First-principles data

orthorhombic Na₂Si₂O₅ (disodium disilicate) [No. 37] by a learned potential => MLIP-relaxed energy of the most stable alternative polymorph from a structure search relative to the MLIP-relaxed crystal -16 meV per atom
rhombohedral Na₂NbVO₆ [No. 146] by PBEsol => formation enthalpy -2.41 eV atom⁻¹
orthorhombic LaIrAlSi [No. 63] by anisotropic Eliashberg theory in PBEsol => anisotropic Eliashberg Tc 3.9 K
tetragonal Pd₅InSb [No. 123] by phonons alone in PBEsol, at 300 K => electron mean free path at 300 K 27.1 nm